First-principles data

[r²SCAN+rVV10] Si(001)-(2×1):H surface, gain peak (mostly the antisymmetric stretch of H bonded to Ge and Si) in the infrared difference spectrum (after less before, reacting groups only, field normal to the surface, 20 cm-1 line width) of the step H* + H* → H2(g) (with both atoms from the first of two neighbouring top atoms that aren't dimerised (SiH-H and GeH-H); each site atom also has an outer H), 2.4 nm² cell (remark: the product may have lower forms): harmonic frequency ω = 1487 cm-1
[r²SCAN+rVV10] amorphous SiO2 with 4.1 OH/nm², band of the antisymmetric deformation of CH3 bonded to O (4 modes per cell) at the reacting site after the step O-H* + SiPh(OMe)3 → O-SiPh(OMe)2* + MeOH, 1.5 nm² cell (remark: such values missed their lab check in r2SCAN+rVV10; one small patch, and a learned potential made the glass; the product may have lower forms): harmonic band position averaged over modes with intensities as weights = 1491 cm-1, harmonic freq. (deuterated, H → D) = 1075 cm-1